First-principles data

Task: estimate the rVV10 result for triclinic CuV2F12 in P-1 (remark: doubtful).
Answer: mean electron mass 6.53 m_e

Task: estimate the GGA-PBEsol result for TiNbRu2 in P4/mmm.
Answer: energy of formation -0.5 eV/atom